Simulation summary

Calculations on a F-on-O substitution in α-aluminium oxide (R3̄c, #167) (net magnetization 1 μB (q = 0), 0 μB (q = -1)) with DD-r2SCAN + one-dimensional multiphonon theory with HSE06 coupling (remark: one charge is never the lowest (negative U); it has rearranged away from the named sites; one vibration describes it poorly; near or past the s-wave limit, so it only shows fast capture; such values missed their lab check badly, and real capture can be far faster) yield a direct multiphonon capture cross-section at 300 K (electron capture at charge 0) of 5.4e-13 cm².